Calculated properties

r²SCAN predicts that an In atom (neighbours O at 2.11, 2.20, 2.22, 2.22 and 2.32 Å; H at 1.94 Å; nearest metal Ga at 3.06 Å; 1.94 Å from the defect) at an O vacancy holding one H (charge +1; as H on metal; the missing O was bonded to 3 In and 1 Ga; nearest metals In at 2.1 Å, Ga at 2.1 Å, In at 2.4 Å, In at 2.6 Å and In at 3.3 Å) in a-InGaO (In:Ga = 2:1) (remark: not checked against measurements; a learned potential made the glass; without the cell's charged background, about 0.2 eV higher per unit of positive charge; with the core hole its sign may differ) has an In 1s XPS binding energy shift (initial-state approximation) referenced to the mean of all In sites in the defect-free film of 0.59 eV and an initial-state contribution to the In 1s binding energy shift, referenced to the same atom with no defect present of 0.10 eV.
PBE0-D3(BJ)/SMD//B3LYP-D4 with 12 explicit outer waters predicts that the aqueous-phase deprotonation step [ZnCl2(H2O)2] → [ZnCl2(OH)(H2O)]⁻ + H⁺ (remark: the same calculation in ωB97M-V/SMD missed its lab check; the method's mean absolute error on like measurements is 2.2 log units) has a −log Ka at 25 °C of 7.9.